Computed values

formula & symmetry & theory & result \\
\hline
Sc₅TaRh₆ & Cmmm, No. 65 & r2SCAN & elastic constant (C11) 219 GPa; elastic constant (C12) 97.6 GPa; elastic constant (C13) 146 GPa; elastic constant (C22) 211 GPa; elastic constant (C23) 148 GPa; elastic constant (C33) 176 GPa \\
Zr4Cu3 & I4/mmm & r2SCAN & elastic constant (C11) 172 GPa; elastic constant (C12) 73.1 GPa; elastic constant (C13) 101 GPa; elastic constant (C33) 161 GPa; elastic constant (C44) 62.5 GPa; elastic constant (C66) 42.8 GPa \\